First-principles data

compound, system, theory, remark, result
4H-carborundum, "Fe atom occupying a Si lattice site, 4H polytype, charge +1, spin 3/2, on the hexagonal site of Si, about C3v symmetry, nucleus: Si with 4 C at 1.88 to 1.89 Å, 3.08 Å from the atom with the most spin, mean of 3 alike", HSE06, the ground state is unsure, net spin on the atom (in its Voronoi cell) 0.016 electrons; net s spin on the atom (in its PAW sphere) 0.001 electrons; net p spin on the atom (in its PAW sphere) 0.003 electrons; net d spin on the atom (in its PAW sphere) 0.004 electrons
Si (elemental silicon), "substitutional Rh dopant, charge 0, spin 1/2, about C3v symmetry, nucleus: Si with 1 Rh at 2.30 Å and 3 Si at 2.35 to 2.39 Å, 3.9 Å from the atom with the most spin, mean of 3 alike", HSE06, sensitive to the k-mesh, net spin on the atom (in its Voronoi cell) 0.041 electrons; net p spin on the atom (in its PAW sphere) 0.004 electrons; net d spin on the atom (in its PAW sphere) 0.005 electrons